DFT results

Task: estimate the SCAN result for Hg₄Po₃Te (No. 221).
Answer: near-Fermi-level density of states (DOS, window half-width ≈ 0.4 eV) 0.547 states/eV per atom

Q: What does DFT-r2SCAN give for a Hg dopant on a Zn site (HgZn) (next to 4 Hf, 4 Y and 3 Zn) in Y₂Hf₃Zn₂ (No. 160) (1-in-8 replacement)?
A: The substitutional energy is -0.01 eV.

Q: What does EAM (force field) give for AgCuAl3 (I4mm)?
A: The average volume per atom is 15.9 A^3/atom.

Q: What does DFT-r2SCAN give for a (110) slab of MgAu₂Sn (No. 225) (d_slab = 7.1 Å)?
A: The surface energy per unit area is 0.53 J/m^2.

Q: What does DFT-HSE06 give for a (112̄0) slab of WMo₂AlN₄ (No. 156) (d_slab = 4.4 Å) (remark: doubtful: a missing or small moment may come from starting with too little spin, or none)?
A: The near-Fermi-level density of states (DOS, window half-width ≈ 0.2 eV) is 0.174 states/eV per atom.

Task: estimate the DFT-r2SCAN result for a (101̄0) slab of HfCoAl (No. 189) (d_slab = 5.9 Å).
Answer: surface energy per unit area 2.41 J/m^2

Task: estimate the DFT-r2SCAN result for a neutral vacancy on the Ca sublattice (VCa) in CaNb₂O₆ (No. 12) (36 atoms per supercell, pure elements as reference).
Answer: ΔEf 11.78 eV

Task: estimate the DFT (LDA) result for a neutral Al vacancy (site 2 of 3) in GaAlAs2 (P3m1) (48-atom cell, from the pure elements) (remark: doubtful: it includes the strain energy of another functional's geometry).
Answer: ΔEf 4.02 eV